First-principles data

stannite-type CuZn2InS4, +0.8% [110] uniaxial strain by HSE06 hybrid DFT => atomic volume 20.8 Å³ per atom
InGa2Te2 [Cm] by HSE06 hybrid DFT => atomic volume 27.0 Å³ per atom
Cd5S4Se [R3m] by GGA-PBEsol => atomic volume 25.4 Å³ per atom
TaTiW6 [Cmmm] by GGA-PBEsol => atomic volume 15.8 Å³ per atom
SnSi4C5 [I-4] by GGA-PBEsol => atomic volume 11.3 Å³ per atom
Mg2Rh6C [Fm-3m] by HSE12 => atomic volume 13.2 Å³ per atom
Y4Ir3Pd [P4/mmm] by PET-OMat-S (machine-learned potential) => atomic volume 20.5 Å³ per atom
Cu2HgTiS4 [I-42m] by r2SCAN meta-GGA => atomic volume 20.2 Å³ per atom
Ba4Bi2O [I4mm] by optB88-vdW => atomic volume 39.0 Å³ per atom
Pd4Ni [C2/m] by EAM (force field) => atomic volume 14.2 Å³ per atom
TaMoN2 [Pmma] by GGA-PBEsol => atomic volume 10.2 Å³ per atom
MgZr3 [I4/mmm], biaxially strained by -1.5% in the (001) plane by r2SCAN meta-GGA => atomic volume 22.1 Å³ per atom